crystal; space group; case; functional; calculated energy gap between occupied and unoccupied states [eV]; total magnetization of the cell [μ_B]; largest single-site spin moment (m_max) [μ_B]
SrSnO3; Imma; P substituting for O (4-fold site), 16.7% P; HSE06 hybrid DFT; 0.140; 1; 0.369
AgVF6; R-3; neutral F vacancy, 32-atom cell; HSE06 hybrid DFT; 1.704; 1; 0.808